We ran scalar-relativistic r2SCAN on an isolated pair of neutral Tc and Re atoms (lowest electronic state found) and found that its energy gap between the two lowest electronic configurations found at 1.4 Å is 0.18 eV, its energy gap between the two lowest electronic configurations found at 1.5 Å is 0.20 eV, its energy gap between the two lowest electronic configurations found at 1.6 Å is 0.03 eV, its energy gap between the two lowest electronic configurations found at 1.8 Å is 0.06 eV and its energy gap between the two lowest electronic configurations found at 2 Å is 0.14 eV.